Crystal; Space group; System; Functional; Result
BaLaNO; Pmc2_1; neutral lanthanum-site vacancy, periodic cell with 32 atoms; r2SCAN0; "total spin moment per cell 3 μB; maximum local spin moment 0.736 μB"
MgAg2SiSSe3; Cm; -; r²SCAN; electron effective mass 0.19 m_e